First-principles data

Calculations on Hf4InC3 (P63/mmc) with DFT-r2SCAN yield a net magnetic moment μ of 0.00 μB/atom. With DFT-r2SCAN, we obtain for Hf4C3Sb (P63/mmc) a net magnetic moment μ of 0.00 μB/atom. With r²SCAN+rVV10, we obtain for Sc5SiTe4 (I4/m, #87) (remark: the magnetic order is undecided) a net magnetic moment μ of 0.07 μB/atom. With r²SCAN+rVV10, we obtain for InNaSi2O6 pyroxene a net magnetic moment μ of 0.00 μB/atom.